Compound & Case & Functional & Remark & Result \\
\hline
the aqueous cleavage of the Ga-Sb bond of GaCl2(H2O)-SbH2 (a cluster model of GaSb) by HCl & 3 further explicit waters, etchant at 1 mol/L, its parts already together, a path on which the metal first binds the new group & r2SCAN-D4/SMD//B3LYP-D4 & this method missed its lab check; includes the metal's uptake of water; the metal may hold too few waters & Gibbs energy of the reactant complex relative to the separated reactants (25 °C) 6.8 kJ/mol; Gibbs energy of the first transition state relative to the separated reactants (Ga-Cl forms and Ga-O breaks, 25 °C) 39.4 kJ/mol; Gibbs energy of the first intermediate relative to the separated reactants (with the bond whole and a new group other than water on the metal, 25 °C) -13.4 kJ/mol; Gibbs energy of the second transition state relative to the separated reactants (H transfer, 25 °C) 54.5 kJ/mol; Gibbs energy of the second intermediate relative to the separated reactants (with the bond whole and a new group other than water on the metal, 25 °C) 37.2 kJ/mol; Gibbs energy of the third transition state relative to the separated reactants (Ga-Sb breaks, 25 °C) 49.5 kJ/mol \\
hydrolytic cleavage of the tantalum–oxygen bond of the Ta2O5 model compound TaO(OH)2-OTaO(OH)2 by H3O⁺ in aqueous acid & 3 further explicit waters, etchant at 1 mol/L, hydrolysis & ωB97M-V/C-PCM//B3LYP-D4 & this method missed its lab check; includes the metal's uptake of water; the metal may hold too few waters; forms with a further bridge, which can be much lower, were left out & Gibbs energy of the reactant complex relative to the separated reactants (25 °C) -112.1 kJ/mol; Gibbs energy of the transition state relative to the separated reactants (Ta-O breaks, 25 °C) -9.9 kJ/mol; Gibbs energy of the product complex relative to the separated reactants (25 °C) -1.7 kJ/mol \\
the aqueous cleavage of the Si-O bond of Si(OH)3-OSiH3 (a cluster model of SiO2) by OH⁻ & no further explicit waters, etchant at 1 mol/L, associative path & ωB97M-V/C-PCM//B3LYP-D4 & this method missed its lab check; with so few waters the separated reactants lie too high, so the etchant seems too reactive & Gibbs energy of the reactant complex relative to the separated reactants (25 °C) -71.6 kJ/mol; Gibbs energy of the first transition state relative to the separated reactants (Si-O forms, 25 °C) -22.9 kJ/mol; Gibbs energy of the intermediate relative to the separated reactants (adduct, 25 °C) -69.6 kJ/mol; Gibbs energy of the second transition state relative to the separated reactants (Si-O breaks, 25 °C) -49.5 kJ/mol; Gibbs energy of the product complex relative to the separated reactants (25 °C) -74.6 kJ/mol \\
HF2⁻-mediated Ge–Si bond scission in the SiGe model cluster Ge(OH)2F-SiH3 in water & 3 further explicit waters, etchant at 1 mol/L, associative path & PBE0-D3(BJ)/SMD//B3LYP-D4 & this method missed its lab check & Gibbs energy of the reactant complex relative to the separated reactants (25 °C) 18.6 kJ/mol; Gibbs energy of the first transition state relative to the separated reactants (Ge-F forms and H transfer, 25 °C) 25.4 kJ/mol; Gibbs energy of the first intermediate relative to the separated reactants (adduct, 25 °C) 9.7 kJ/mol; Gibbs energy of the second transition state relative to the separated reactants (Ge-F forms and H transfer, 25 °C) 71.0 kJ/mol; Gibbs energy of the second intermediate relative to the separated reactants (adduct, 25 °C) 37.5 kJ/mol; Gibbs energy of the third transition state relative to the separated reactants (Ge-Si breaks, 25 °C) 157.1 kJ/mol \\
the aqueous cleavage of the Al-N bond of Al(OH)2(H2O)-NHAl(OH)2(H2O) (a cluster model of AlN) by HBr & 3 further explicit waters, etchant at 1 mol/L, its parts already together, direct path with no adduct & PBE0-D3(BJ)/SMD//B3LYP-D4 & this method missed its lab check; includes the metal's uptake of water; the metal may hold too few waters; forms with a further bridge, which can be much lower, were left out & Gibbs energy of the reactant complex relative to the separated reactants (25 °C) -32.8 kJ/mol; Gibbs energy of the transition state relative to the separated reactants (Al-Br forms and Al-N breaks, 25 °C) 31.6 kJ/mol; Gibbs energy of the product complex relative to the separated reactants (25 °C) -54.2 kJ/mol \\
SiH2(SiH2)5 + OH⁻ reaction in water (Si-Si cleavage at SiH2-SiH2, ring cluster model of a-Si) & 3 further explicit waters, etchant at 1 mol/L, associative path & ωB97M-V/SMD//B3LYP-D4 & this method missed its lab check & Gibbs energy of the reactant complex relative to the separated reactants (25 °C) 29.6 kJ/mol; Gibbs energy of the first transition state relative to the separated reactants (Si-O forms, 25 °C) 49.7 kJ/mol; Gibbs energy of the first intermediate relative to the separated reactants (adduct, 25 °C) 27.4 kJ/mol; Gibbs energy of the second transition state relative to the separated reactants (Si-Si breaks, 25 °C) 52.5 kJ/mol; Gibbs energy of the second intermediate relative to the separated reactants (with the bond broken and a new group on the center, 25 °C) 23.4 kJ/mol; Gibbs energy of the third transition state relative to the separated reactants (H transfer, 25 °C) 31.9 kJ/mol \\
bond-breaking attack of HF with H3O⁺ on the Si–Si bond of the Si model cluster SiH(SiH3)2-SiH3 in water & 3 further explicit waters, etchant at 1 mol/L, its parts already together, associative path & r2SCAN-D4/SMD//B3LYP-D4 & this method missed its lab check & Gibbs energy of the reactant complex relative to the separated reactants (25 °C) 32.2 kJ/mol; Gibbs energy of the first transition state relative to the separated reactants (Si-F forms and 4 H transfers, 25 °C) 137.4 kJ/mol; Gibbs energy of the intermediate relative to the separated reactants (adduct, 25 °C) 142.9 kJ/mol; Gibbs energy of the second transition state relative to the separated reactants (Si-Si breaks and H transfer, 25 °C) 152.4 kJ/mol; Gibbs energy of the product complex relative to the separated reactants (25 °C) -12.2 kJ/mol \\
oxidative attack by aqueous H2O2 on the Ge–H bond of the Ge model cluster GeH(GeH3)2-H & 1 further explicit water, etchant at 1 mol/L, one-step oxidation & ωB97M-V/C-PCM//B3LYP-D4 & this method missed its lab check & Gibbs energy of the reactant complex relative to the separated reactants (25 °C) 43.3 kJ/mol; Gibbs energy of the product complex relative to the separated reactants (25 °C) -317.5 kJ/mol \\